DFT results

| compound | symmetry | system | functional | result |
|---|---|---|---|---|
| AlB2-type vanadium diboride | No. 191 | - | PBEsol | average DOS within approximately ±0.2 eV of the Fermi level 0.391 states/eV per atom; average band velocity magnitude at E_F 5.034 10⁵ m/s; isotropically averaged Drude plasma energy 6.128 eV; unscreened plasma energy in the basal plane 5.866 eV; ω_p ∥ c 6.619 eV; directionally averaged resistivity–mean free path product 7.148 10⁻¹⁶ Ω m² |
| CuKP | No. 194 | - | r2SCAN | average DOS within approximately ±0.2 eV of the Fermi level 0.620 states/eV per atom |
| hcp magnesium | No. 194 | +4.5% biaxial strain in the (10-10) plane, other dimensions held | PBE+rVV10L | average DOS within approximately ±0.2 eV of the Fermi level 0.449 states/eV per atom; isotropically averaged Drude plasma energy 7.837 eV; directionally averaged resistivity–mean free path product 9.569 10⁻¹⁶ Ω m²; mean in-plane normal stress in the tension-positive convention 2.882 GPa |
| ordered W0.5Mo0.5Ge2 | No. 123 | - | RPBE | average DOS within approximately ±0.2 eV of the Fermi level 0.248 states/eV per atom |